DFT results

[r2SCAN meta-GGA] ZnScO (space group P4/mmm): theoretical density = 4.34 g/cm3, decomposition energy ΔEd (compound minus competing phases) = 372 meV per atom, cohesive energy per atom = 4.71 eV atom⁻¹, total density of states (TDOS) at EF = 0.37 per eV per atom
[r2SCAN meta-GGA] manganese ruthenium phosphide (Mn₂RuP) (space group P4/mmm): theoretical density = 7.79 g/cm3, decomposition energy ΔEd (compound minus competing phases) = 253 meV per atom, cohesive energy per atom = 4.30 eV atom⁻¹, total density of states (TDOS) at EF = 0.56 per eV per atom
[r2SCAN meta-GGA] lithium lanthanum arsenide (Li₃LaAs₂) (space group Pbcn): theoretical density = 4.25 g/cm3, cohesive energy per atom = 3.53 eV atom⁻¹
[r2SCAN+rVV10] yttrium gallium molybdenum oxide (YGaMoO₆) (space group P2₁/c): theoretical density = 5.28 g/cm3, decomposition energy ΔEd (compound minus competing phases) = 18 meV per atom, cohesive energy per atom = 6.08 eV atom⁻¹
[r2SCAN meta-GGA] Mn-Ir-Al compound MnIrAl₂ (space group P4/mmm): theoretical density = 9.21 g/cm3, decomposition energy ΔEd (compound minus competing phases) = 91 meV per atom, cohesive energy per atom = 5.04 eV atom⁻¹, total density of states (TDOS) at EF = 0.34 per eV per atom
[r2SCAN+U] Tc₈Mn₃Cu₃Ca₂O₂₄ (space group P4̄m2): theoretical density = 6.18 g/cm3, decomposition energy ΔEd (compound minus competing phases) = 48 meV per atom, total density of states (TDOS) at EF = 0.15 per eV per atom
[r2SCAN meta-GGA] gallium nitride (Ga₃N₂) (space group I4̄m2): theoretical density = 6.11 g/cm3, decomposition energy ΔEd (compound minus competing phases) = 308 meV per atom, cohesive energy per atom = 3.83 eV atom⁻¹, total density of states (TDOS) at EF = 0.17 per eV per atom
[r2SCAN meta-GGA] V2NiSb2 (space group P-6m2): theoretical density = 7.51 g/cm3, decomposition energy ΔEd (compound minus competing phases) = 41 meV per atom, cohesive energy per atom = 4.04 eV atom⁻¹, total density of states (TDOS) at EF = 0.15 per eV per atom
[r2SCAN+rVV10] tin oxide (Sn₃O₂) (space group Cmme): theoretical density = 6.87 g/cm3, decomposition energy ΔEd (compound minus competing phases) = 171 meV per atom, cohesive energy per atom = 4.22 eV atom⁻¹, total density of states (TDOS) at EF = 0.20 per eV per atom
[r2SCAN+rVV10] magnesium beryllium carbide (MgBeC) (space group P6₃/mmc): theoretical density = 2.65 g/cm3, cohesive energy per atom = 4.45 eV atom⁻¹
[r2SCAN+U] copper titanium fluoride (CuTiF₆) (space group P1̄): theoretical density = 3.69 g/cm3, decomposition energy ΔEd (compound minus competing phases) = -28 meV per atom
[r2SCAN+U] molybdenum rhenium oxide (Mo₅Re₃O₂₄) (space group P1): theoretical density = 5.58 g/cm3, decomposition energy ΔEd (compound minus competing phases) = 19 meV per atom, total density of states (TDOS) at EF = 0.18 per eV per atom
[r2SCAN meta-GGA] TiPtCu (space group I4mm): theoretical density = 11.80 g/cm3, cohesive energy per atom = 5.44 eV atom⁻¹, total density of states (TDOS) at EF = 0.484 per eV per atom
[r2SCAN meta-GGA] ScAl2N3 (space group P3m1): theoretical density = 3.61 g/cm3, cohesive energy per atom = 5.99 eV atom⁻¹, total density of states (TDOS) at EF = 0.14 per eV per atom
[r2SCAN meta-GGA] Sc-Ir compound ScIr₂ (space group P6₃/mmc): theoretical density = 14.33 g/cm3, decomposition energy ΔEd (compound minus competing phases) = 29 meV per atom, cohesive energy per atom = 6.91 eV atom⁻¹, total density of states (TDOS) at EF = 0.47 per eV per atom
[r2SCAN+U] copper nickel hafnium oxide (CuNiHfO₄) (space group P4₁22): theoretical density = 7.63 g/cm3, decomposition energy ΔEd (compound minus competing phases) = 162 meV per atom